According to HSE06, a Ni(Mg) center in MgO (charge -1, spin 1/2, about D2h symmetry, nucleus: Mg with 6 O at 2.05 to 2.11 Å, 4.2 Å from the atom with the most spin, mean of 2 alike) (remark: the isotropic part lacks core polarization) has an isotropic hyperfine constant a(²⁵Mg) of -1.65 MHz and a b(²⁵Mg) = (A∥ − a)/2 of -0.17 MHz.